First-principles data

BeCu2GeSe4 (space group I-42m) / PET-OMAD-S (machine-learned potential) / heat of formation -0.36 eV atom⁻¹
K<sub>3</sub>GeSe<sub>3</sub> (space group C2/m) / r²SCAN+D3(BJ) (remark: doubtful: it includes the strain energy of another functional's geometry) / heat of formation -1.18 eV atom⁻¹
TlIn<sub>3</sub>H<sub>4</sub>Se<sub>4</sub> (space group P1) / vdW-DF-cx (remark: doubtful: it includes the strain energy of another functional's geometry) / heat of formation -0.24 eV atom⁻¹
Sc<sub>2</sub>InN<sub>3</sub> (space group C2/m) / PET-OMAD-S (machine-learned potential) / heat of formation -1.31 eV atom⁻¹